First-principles data

Task: estimate the r²SCAN+rVV10 result for the removal of one surface atom as WCl5(g) on tungsten (110) surface, bare before adsorption, with 7.1 × 10¹⁴ Cl atoms/cm² adsorbed (cell area 0.85 nm²) (remark: not checked against measurements; an upper bound).
Answer: removal energy (at the easiest site found, with any ligands taken from the surface) 11.07 eV

Task: estimate the HSE06 on r²SCAN geometries result for a Zn atom (bonded to 4 O; 3.96 Å from the defect) at an O vacancy (charge +2; the missing O was bonded to 1 In, 1 Ga and 2 Zn; nearest metals Zn at 1.8 Å, Zn at 1.8 Å, Ga at 2.7 Å, In at 3.0 Å and Zn at 3.0 Å) in amorphous InGaZnO4 quenched at 3 K/ps (remark: such values missed their lab check; a learned potential made the glass; includes a lasting rearrangement of the glass).
Answer: quadrupole coupling C_Q of ⁶⁷Zn 22.9 MHz